First-principles data

With LAK, we obtain for substitutional Cl on the Sn site in cubic antiperovskite SnCa3O (1 of 7 replaced) (remark: doubtful: it includes the strain energy of another functional's geometry) a ΔE_sub of 1.25 eV.
With optPBE-vdW, we obtain for the (11-20) surface of Pd2NiGe4 (R-3m) (9.6 Å film) a work function Φ of 4.79 eV.
Calculations on 2H-CuYO2 with WC yield a calculated largest energy gap near the Fermi level of 2.711 eV and a calculated E_LUMO − E_HOMO of 2.711 eV. Experimentally, CuYO2 (phase not stated) has an optical gap of 3.5 eV.
With PBEsol, we obtain for substitutional Bi on the Si site (4-fold site) in orthorhombic AlNi4Y2Si3 (C222) (1 of 9 replaced) a ΔE_sub of 1.90 eV.